Calculated properties

ScNiAs (F-43m) | DFT (r2SCAN) | CBM effective mass 1.01 m₀
AsGe2BiSe5 (P3m1) | rev-vdW-DF2 | average volume per atom 24.8 A^3/atom
B3NP2 (P3m1), +1.5% uniaxial strain along [11-20], other dimensions held | DFT (PBE) | calculated energy band gap 0.41 eV
K2BaGeO4 (I-4) | SevenNet-0 (machine-learned potential) | B_0 41 GPa